Calculated properties

GGA-PBE run on ordered Sn0.25Ge0.75C [Pm] finished: excess enthalpy over a mechanical mixture of R-3m GeC and R-3m SnC = 51.28 meV/atom
HSE run on magnesium titanate, ultrathin sheet finished: electron affinity χ = 1.14 eV
PW91 run on Sc2AlN3 [Cmc21], (100) surface, 5.3 Å film finished: ionization potential (IP) = 2.89 eV
GGA-PBEsol run on tantalum niobium carbide TaNbC [P3m1], vanadium substituting for Nb, on 1 of 9 sublattice sites finished: energy of substitution = 0.36 eV
GGA-PBE run on TiNbAl6 intermetallic [C2/m], neutral Al-site vacancy (VAl) (next to 8 Al, 3 Nb and 1 Ti), 24-atom supercell finished: mean density of states in a window of roughly ±0.4 eV centred on E_F = 0.515 states/eV per atom
GGA-PBEsol run on orthorhombic PtSi [Pnma], (100) surface, 5.6 Å film finished: mean density of states in a window of roughly ±0.2 eV centred on E_F = 0.536 states/eV per atom
MACE-MPA-0+D3(BJ) (machine-learned potential) run on indium aluminum gallium oxide In2AlGaO6 [Cm] finished: atomic volume = 12.3 Å³/atom
revPBE run on Sc2SiGeO7 [Cm] (remark: doubtful: it includes the strain energy of another functional's geometry) finished: enthalpy of formation = -2.64 eV atom⁻¹
r²SCAN run on ZrSnGeSiO8 [Imm2] finished: atomic volume = 10.5 Å³/atom
GGA-PBE run on Li4Zn3CdP4 [P-43m] finished: longitudinal sound speed in the polycrystalline material = 5.666 km/s, transverse sound velocity v_t of the polycrystalline aggregate = 3.481 km/s, Debye temperature derived from elastic moduli = 447.8 K
MACE-MPA-0 (machine-learned potential) run on cesium rubidium tin chloride CsRbSnCl6 [F-43m] finished: transverse sound velocity v_t of the polycrystalline aggregate = 1.295 km/s, Debye temperature derived from elastic moduli = 132.9 K
GGA-PBE run on cupric oxide [P42/mmc], (101) face, 5.0 Å thick film finished: E_surf = 0.68 J m⁻²